Simulation summary

Crystal & Case & Theory & Remark & Result \\
\hline
Ge(001)-(2×1):Cl surface, apart from the reacting sites & reaction GaCl3(g) → GaCl2* + Cl* (dissociative adsorption) at the two atoms of one dimer (bare Ge and bare Ge), 2.56 nm² cell & rev-vdW-DF2//r²SCAN+rVV10 & r2SCAN+rVV10 missed its lab check on barriers; a higher saddle may lie on the way; a lower path may exist; the saddle covers only a later part of the step & activation energy from the start of the reaction path 0.02 eV; transition-state energy relative to the separated reactants -1.28 eV; reverse activation barrier E_a(rev) 0.09 eV \\
Si(100)-(2×1), with one H on each dimer atom & etch step H2O2(g) → H2O (near the surface, with no covalent bond to it) + O (on its neighbour Si and the site's own Si), with the surface's Si-Si (the named bond) parted (the first reaction of H2O2 near the Si-Si back bond of (*Si)SiF3; once the site has reacted with 2 HF), 1.18 nm² cell & HSE06-D3(BJ)//r²SCAN+rVV10 & r2SCAN+rVV10 missed its lab check on barriers; another bond may react more easily & barrier height measured from the adsorbed state 0.95 eV; transition-state energy relative to the separated reactants 0.64 eV; barrier height for the reverse reaction 6.18 eV; effective barrier, defined as the largest rise from any state to a later state 0.95 eV \\
Cu(111) (clean surface) & reaction MoO2Cl2 → MoO2Cl* + Cl* at a full inhibitor layer of pyridine (bound by pyridine → C5H4N* + ½ H2; 4.7 per nm²), 1.48 nm² cell & optB88-vdW//r²SCAN+rVV10 & not checked against measurements; the adsorbed precursor is ionized, so this holds only at about one per cell; the inhibitors move aside, over an unknown barrier & barrier height measured from the adsorbed state 1.86 eV \\
H-terminated GaN(0001) & reaction Mg(C5H5)2(g) + H* → MgC5H5* + C5H6(g) (exchange with a surface group; the molecule's C atom bonds to the surface group's H atom, and the rest of the molecule stays on the surface) at a surface Ga atom, H on three top atoms in four, 1.05 nm² cell & HSE06-D3(BJ)//r²SCAN+rVV10 & not checked against measurements; crowded by its periodic images; other bonds change too & ΔE‡ (from the adsorbed state) 1.29 eV; transition-state energy relative to the separated reactants -0.02 eV; reverse barrier (from the adsorbed state) 0.79 eV \\
amorphous Si3N4 with 4.3 NH2 and 4.3 NH per nm² & reaction [C5H7O2]* + Hf(OiPr)4 → OiPr* + [C5H7O2]Hf(OiPr)3 (Hf(OiPr)4 = tetraisopropoxohafnium) at a full inhibitor layer of acetylacetone (enol) (bound by Hacac + NH2* → C5H7O2* + NH3; 3.4 per nm²), 1.16 nm² cell & rev-vdW-DF2//r²SCAN+rVV10 & not checked against measurements; crowded by its periodic images; from a constrained structure, not a true saddle; its edge-sharing tetrahedra may be unusually reactive; one patch of a glass that a learned potential made; the slab has a lower form & barrier height measured from the adsorbed state 5.71 eV \\
amorphous SiO2 slab with 4.1 Si-bound CH3 groups per nm² of surface & etch step (*O)2Si(CH3)2 + H2O(g) → (*O)Si(CH3)2(OH) + *OH (H2O breaking the Si-O back bond), at the Si that starts bonded to O at 1.64, O at 1.65, C at 1.84 and C at 1.85 Å, whose 1.64 Å bond breaks, 1.45 nm² cell & RPBE//r²SCAN+rVV10 & r2SCAN+rVV10 missed its lab check on barriers; a higher saddle may lie on the way; may include the release of crowding strain; one patch of a glass that a learned potential made; one site of one small amorphous model & barrier height ΔE‡ above the adsorbed pre-reaction complex 1.48 eV; transition-state energy relative to the separated reactants 1.47 eV; backward barrier 1.85 eV \\
otherwise H-terminated Si(001)-(2×1) with a top layer of Ge & reaction SiH2* → Si* + H2(g) (elimination from an adsorbed fragment; the group's H leaves with one of its own H atoms) bridging neighbouring atoms of two dimers in one row (Ge and Ge), 2.36 nm² cell & ωB97M-V//r²SCAN+rVV10 & not checked against measurements & activation energy barrier (E_a) 2.13 eV; ΔE‡_rev (adsorbed products) 0.75 eV \\
vitreous InGaZnO4 & reaction In-O + H2O → In-OH + H-O of one molecule with one In-O bond, at the bond with the lowest transition state found & PBE0-D3(BJ) on r²SCAN+rVV10 geometries & barely checked against measurements; a learned potential made the glass; probably about 0.2 eV too low, to judge by coupled cluster on molecules; the search is unsure in glasses with a metal; the molecule may have easier ways to react; the attacked bond doesn't fully break; includes the molecule's move from another atom, where it may react more easily & reaction barrier measured from the molecule's most stable state beside the bond 0.13 eV \\
OH-covered wurtzite ZnO(0001) with 5.6 bridging OH groups per nm² & reaction O-H* + O-GaMe2* → (O)2GaMe* + CH4 (later ligand exchange; following O-H* + GaMe3 → O-GaMe2* + CH4; the grafted Ga is bonded to one O and one OH of the surface), 1.08 nm² cell & HSE06-D3(BJ)//r²SCAN+rVV10 & r2SCAN+rVV10 missed its lab check on barriers; may be largely strain; the polar slab has an unscreened field & activation energy from an intermediate 1.18 eV; activation energy of the reverse reaction starting from an intermediate 0.92 eV \\
Ru(0001) (clean surface) & reaction C2H5O* → C2H5* + O* at a full inhibitor layer of ethanol (bound by EtOH → C2H5O* + ½ H2; 5.7 per nm²), 1.57 nm² cell & rev-vdW-DF2//r²SCAN+rVV10 & r2SCAN+rVV10 missed its lab check on layers' densities and losses; the reference surface relaxed to a lower form & kinetic barrier 1.40 eV \\
silicon-rich hydrogenated amorphous silicon nitride (SiN:H) with 13% H (modelled as Si52N56H16) & reaction Si-N + HF → Si-F + H-N of one molecule with one Si-N bond, at the bond with the lowest transition state found & r²SCAN+rVV10 & barely checked against measurements; the glass is a bond-switching model; probably about 0.2 eV too low, to judge by coupled cluster on molecules; the molecule may have easier ways to react; the attacked bond doesn't fully break & reaction barrier measured from the molecule's most stable state beside the bond 0.43 eV \\
aminated m-HfO2(001) with 3.8 bridging NH2 and 3.8 bridging OH per nm² & etch step *Hf + *OH + HF(g) + H2O(g) → *Hf-F + H2O(g) + H2O(g) (HF turning OH into H2O, with H2O as the proton's relay), 1.06 nm² cell & HSE06-D3(BJ)//r²SCAN+rVV10 & not checked against measurements; a barrierless path may exist; the surface is metastable, as it has a lower form & barrier height measured from the adsorbed state 0.14 eV; transition-state energy relative to the separated reactants -0.91 eV \\